We ran PBEsol ΔSCF on HSE06 geometries on an N atom (bonded to 3 Si at 1.73 to 1.74 Å; 2.8 Å from the defect's centre; 3.7 Å into the amorphous Si3N4 from the other interface) at an N vacancy (charge 0; spin moment 1 μB; 4.3 Å into the amorphous Si3N4 from the interface) in a stack of Si(001)–Si3N4 interface (remark: atoms' shifts narrowly missed their lab check; one small model of the interface; the mean of any spin-split line) and found that its N 1s CLS vs. the same atom with the defect absent is -0.02 eV. When the recoil ejection of SiF from the surface of (110)-oriented Si slab terminated with one H per top atom and then given 9.6 F-for-H substitutions per nm² (T = 0 K, supercell area 1.25 nm², one trajectory following a 8.71 eV outward normal recoil of the whole SiF species, with its Si atom 1.34 Å deeper than the topmost atom and 3 Si–Si bonds to the surface) is calculated with r2SCAN molecular dynamics, the m(SiF) within the atomic spheres at t = 8.89 fs is 0.00 Bohr magnetons, the m(SiF) within the atomic spheres at t = 18.4 fs is 0.00 Bohr magnetons, the m(SiF) within the atomic spheres at t = 29.08 fs is 0.00 Bohr magnetons, the m(SiF) within the atomic spheres at t = 42.29 fs is 0.00 Bohr magnetons, the m(SiF) within the atomic spheres at t = 58.42 fs is 0.00 Bohr magnetons and the m(SiF) within the atomic spheres at t = 80.29 fs is 0.12 Bohr magnetons. We ran r2SCAN ΔSCF on r2SCAN+rVV10 geometries on a Mo atom (bonded to 2 O and 2 Cl, and to O of the surface) of intact adsorbed MoO2Cl2 on hydroxylated MgO(111) (13.1 bridging OH/nm²) (1.09 nm⁻² coverage) (remark: not checked against measurements; a bond of the surface opens; less sure for a transition metal in a compound) and found that its Mo 3d5/2 core-level shift excluding final-state screening (vs. Mo coordinated to 2 O and 2 Cl in MoO2Cl2 gas) is -2.43 eV. When a surface O atom (bonded to H and Si, and to Co of the adsorbate; level with the adsorbate-free surface's top heavy atom) beside the adsorbed product of the step O-H* + Co(iPr-amd)2 → O-Co(iPr-amd)* + HiPr-amd (iPr-amd = N,N'-diisopropylacetamidinato) on silanol-terminated SiO2 (α-cristobalite, (101) face) with 4.9 single ≡Si–OH sites per nm² (0.61 nm⁻² coverage) is calculated with HSE06 ΔSCF on r2SCAN+rVV10 geometries (remark: its lab check passed, but had no case like this; the product may have lower forms), the O 1s core-level binding energy (CLBE, from the surface's pre-adsorption vacuum level, aligned to one measured peak) is 539.26 eV and the O 1s BE shift from the substrate signal is 1.31 eV. When a Cl atom (in Cl2P; bonded to P, and to Hf of the surface) of reacted PCl3 (split into Cl2P (on Hf and O) and Cl (on Hf)) on hydroxylated monoclinic HfO2(-111), with 2.3 terminal OH and 2.3 bridging OH per nm² (coverage 0.76 per nm²) is calculated with r2SCAN+rVV10 (remark: other products may be lower), the bonded Cl–P distance is 2.20 angstrom, the Cl–Hf bond length to the surface is 2.82 angstrom and the height along the surface normal, measured from the adsorbate-free slab's topmost heavy atom is 0.9 angstrom. We ran DFT-r2SCAN on Al2Pt in Fm-3m (C1 (fluorite) structure, hydrostatic pressure held at 8 GPa, pulled along [100] with the remaining stresses relaxed to that hydrostatic state, stress and strain zeroed after pressurization) (remark: past the first instability in r2SCAN) and found that its stiffness of the softest long-wavelength acoustic mode at a tensile strain of 10% is -21.2 GPa, its stiffness of the softest long-wavelength acoustic mode at a tensile strain of 12.5% is -35.7 GPa, its stiffness of the softest long-wavelength acoustic mode at a tensile strain of 20% is -55.5 GPa, its stiffness of the softest long-wavelength acoustic mode at a tensile strain of 32.5% is -101.4 GPa and its stiffness of the softest long-wavelength acoustic mode at a tensile strain of 50% is -33.8 GPa. We ran r2SCAN with half a core hole on an O atom (neighbours Zn at 1.90 Å (which has 4 O), Zn at 1.94 Å (4 O), Zn at 1.95 Å (4 O), In at 2.64 Å (6 O)) in a-InGaZnO (In:Ga:Zn = 5:1:3) (defect-free, melt-quenched sample 6, broadened by 1 eV, energy scale aligned to the experimental peak of ZnO) (remark: such values missed their lab check; a learned potential made the glass) and found that its O K-edge XANES onset energy at σ = 0.25 Mb is 531.80 eV, its O K-edge XAS centroid (528–548 eV) is 538.67 eV, its O K-edge XANES peak energy (peak 1 of 3) is 533.6 eV, its O K-edge absorption peak energy (2nd of 3 peaks) is 536.4 eV and its O K-edge XAS peak energy E_peak (3rd of 3) is 545.3 eV. When the removal of one surface atom as GeF2(g) on H-terminated Ge(111) (one H per top Ge atom) with 7.2 H per nm² replaced by F (cell area 1.25 nm²) is calculated with r2SCAN+rVV10 (remark: not checked against measurements; an upper bound), the minimum removal energy over the sites sampled, any ligands coming from the surface is 3.03 eV.